DFT results

[SCAN+rVV10] Zn2SnSiP4 in I-4, Ge substituting for P, 1 in 16 (remark: doubtful: it includes the strain energy of another functional's geometry): energy of substitution = 1.5 eV
[hybrid DFT (HSE06)] In7NP6 in Cm, substitutional Sn on the P site (site 3 of 3), on 1 of 12 sublattice sites: energy of substitution = 2.0 eV
[rVV10] Pt3S2Se2Te2 in P3m1, substitutional As on the S site (site 2 of 2), on 1 of 8 sublattice sites: energy of substitution = 0.1 eV
[MS-B86bl] NbCo2 in Fd-3m, In substituting for Nb, 1 in 8 (remark: doubtful: it includes the strain energy of another functional's geometry): energy of substitution = 0.3 eV
[r²SCAN+rVV10] RuO2 in Pa-3, S substituting for O, 1 in 32: energy of substitution = 2.5 eV
[DFT (PBEsol)] ZrFe2 in I4_1/amd, substitutional Ti on the Zr site, 1-in-8 doping, with -1.5% equibiaxial strain parallel to (001) (remark: doubtful): energy of substitution = 0.0 eV
[hybrid DFT (HSE06)] Pt3Ge2Si2 in P-1, substitutional Ga on the Ge site, on 1 of 10 sublattice sites: energy of substitution = -0.2 eV
[MACE-MPA-0 (machine-learned potential)] Ag3BiTe4 in C2/m, substitutional S on the Te site (next to 4 Ag and 2 Bi), on 1 of 12 sublattice sites: energy of substitution = 0.1 eV
[DFT (PBEsol)] Hf3Ta4NbC8 in Cm, substitutional N on the C site (site 2 of 8), on 1 of 24 sublattice sites: energy of substitution = -1.6 eV
[hybrid DFT (HSE06)] MnAl12 in Im-3, substitutional Bi on the Mn site, on 1 of 4 sublattice sites: energy of substitution = 3.4 eV
[DFT (PBEsol)] AgGaTe2 in I-42d, W substituting for Ag, 1 in 8: energy of substitution = 3.9 eV
[DFT (r2SCAN)] Zr2AuAl2 in P4/mbm, substitutional Pd on the Au site, on 1 of 8 sublattice sites: energy of substitution = -0.2 eV
[r²SCAN+rVV10] hexagonal ZrO in P-62m, Ag substituting for Zr (6-fold site), 1 in 18: energy of substitution = 5.0 eV
[DFT (PBEsol)] TiCr2 in Fd-3m, Cu substituting for Cr, 1 in 16: energy of substitution = 1.0 eV
[hybrid DFT (HSE06)] MgB7 in C2/m, Sb substituting for Mg (12-fold site), 1 in 8: energy of substitution = 7.4 eV
[SevenNet-0+D3(BJ) (machine-learned potential)] In2Ti2O7 in C2/m, substitutional H on the O site (2-fold site), on 1 of 21 sublattice sites: energy of substitution = 4.0 eV
[TM] Zr3Pt2PdZn3 in P31m, substitutional Hg on the Zn site, on 1 of 9 sublattice sites (remark: doubtful: it includes the strain energy of another functional's geometry): energy of substitution = 0.3 eV
[DFT (PBEsol)] PtPdTe2Se2 in Pc, substitutional I on the Te site (next to 1 Pd, 2 Pt and 1 Se), on 1 of 8 sublattice sites (remark: doubtful): energy of substitution = 0.5 eV
[PBEsol+D3(BJ)] LaAuS2 in Pbcm, P substituting for S (5-fold site), 1 in 16 (remark: doubtful: it includes the strain energy of another functional's geometry): energy of substitution = 2.8 eV
[DFT (r2SCAN)] CaLa3Se4 in Cmmm, substitutional I on the Se site (next to 2 Ca and 4 La), on 1 of 16 sublattice sites: energy of substitution = 2.1 eV
[r²SCAN+SOC] InAl5N3P3 in P3m1, substitutional Sb on the P site (next to 3 Al and 1 In), on 1 of 12 sublattice sites: energy of substitution = 2.4 eV
[r²SCAN+D3(BJ)-ATM+SOC] infinite-layer CaCuO2, substitutional Bi on the Ca site, on 1 of 8 sublattice sites: energy of substitution = 5.1 eV
[MS-PBEl] Hf3ZrCN2 in R3m, substitutional O on the N site (next to 6 Hf), on 1 of 8 sublattice sites (remark: doubtful: it includes the strain energy of another functional's geometry): energy of substitution = -1.3 eV
[hybrid DFT (HSE06)] SrCu3O4 in Pm-3n, substitutional Sb on the Cu site, on 1 of 12 sublattice sites: energy of substitution = -1.0 eV